TiAl7 in P2/m, neutral N interstitial, 32-atom cell, Ti-rich by r2SCAN => E$_{form}$ -0.89 eV
HfZrAg in P4/nmm, (100) surface, 6.2 Å film by HSE12 => density of electronic states g(E) within roughly 0.2 eV on either side of the Fermi level 0.568 states/eV per atom
AlAs$_{2}$Ga$_{3}$N$_{2}$ (010) surface in Cm, 7.1 Å slab by r²SCAN+SOC => E$_{vac}$ − E$_{VBM}$ 5.13 eV
Li2H4O2BrI in Pmm2, neutral I-on-Br antisite, 40-atom cell, from the pure elements by PBEsol => E$_{form}$ 0.53 eV
Bi$_{2}$Cs$_{2}$MgSr in P$\bar{4}$m2 by HSE06 => directionally averaged hole effective mass (harmonic mean) 0.750 m0
Pd5Ag7 in C2/m by r2SCAN => a-axis length 14.70 Å, unit cell dimension b 2.841 Å, unit cell dimension c 10.53 Å, ρ 11.00 g cm⁻³, nearest-neighbor distance averaged over all atoms 2.815 Å, β (conventional cell) 117.8 °
Ba$_{5}$Bi$_{5}$Ga$_{2}$ in C2/m by HSE06 => calculated bandgap 0.00 eV
InPd$_{2}$Zr, (110) thin film, roughly 7 Å in thickness, outermost In sites occupied by Ga by HSE06 (remark: doubtful) => density of electronic states g(E) within roughly 0.2 eV on either side of the Fermi level 0.390 states/eV per atom
In5As3S3 in Pm, Sn substituting for In (next to 4 As), 1 in 15 by optB86b-vdW => calculated widest DOS gap near the Fermi level E$_{F}$ 0.232 eV, calculated HOMO-LUMO gap 0.000 eV
ordered Ba$_{0.5}$Ca$_{0.5}$Au (110) surface in Fm$\bar{3}$m, 5.3 Å slab by MS0 (remark: doubtful) => density of electronic states g(E) within roughly 0.2 eV on either side of the Fermi level 0.704 states/eV per atom
ordered In$_{0.4}$Ga$_{0.6}$Sb in F222, substitutional germanium impurity at the gallium site (site 2 of 2), 1 of 9 replaced by r2SCAN => energy of substitution 1.24 eV
PbTe$_{2}$ in Pa$\bar{3}$, neutral tellurium vacancy, periodic cell with 24 atoms by DSH => calculated widest DOS gap near the Fermi level E$_{F}$ 0.651 eV, calculated HOMO-LUMO gap 0.651 eV
CuK$_{2}$S$_{4}$V (100) surface in Fddd, 5.3 Å slab by PBEsol => largest single-site spin moment (m$_{max}$) 1.620 μB
Fe$_{2}$MgSc$_{3}$ (101) surface in P4/mmm, 11.9 Å slab by LDA (remark: doubtful: the result may owe much to the strain of another method's geometry) => magnetization M 0.32 μ_B/atom
Pb$_{4}$S$_{2}$Se$_{3}$Sn (010) surface in Cm, 4.2 Å slab by PBEsol => CBM depth below vacuum 3.28 eV
AsN$_{2}$SZr$_{4}$ in P$\bar{6}$m2, neutral interstitial sulfur, periodic cell with 32 atoms by r²SCAN+SOC => density of electronic states g(E) within roughly 0.4 eV on either side of the Fermi level 0.378 states/eV per atom
ordered In$_{0.25}$Ga$_{0.75}$Se in P2/m, 2D slab, 1L nanosheet by PBEsol+D3(BJ) (remark: doubtful: it includes the strain energy of another functional's geometry) => E$_{f}$ -0.40 eV per atom
AlPd$_{2}$Sr (10$\bar{1}$0) surface in R$\bar{3}$m, 10.0 Å slab by HSE06 => calculated bandgap 0.00 eV
K$_{2}$Ni$_{3}$S$_{4}$ in Fddd by HSE12s => calculated smallest valence-to-conduction band gap at the same k-point 2.988 eV
AgCa$_{6}$Pd$_{5}$ (010) surface in Cmmm, 7.4 Å slab by PBEsol => vacuum work function 3.11 eV
Cd$_{2}$Hg$_{3}$S$_{2}$Te$_{3}$ (11$\bar{2}$0) surface in R3m, 6.6 Å slab by HSE06 => CBM depth below vacuum 3.96 eV
CoNiAs in F-43m, (110) surface, 9.5 Å film by r2SCAN => nearest-neighbor distance averaged over all atoms 2.285 Å, slab thickness between the outermost nuclei 7.805 Å, smallest interatomic separation 2.240 Å
Pt4Cu in I4/m, (110) surface, 8.6 Å film by PBEsol => surface energy σ 2.50 J m-2
SrCrF6 in R-3m, (11-20) surface, 3.6 Å film by vdW-DF2 (remark: doubtful: it includes the strain energy of another functional's geometry) => surface energy σ 0.37 J m-2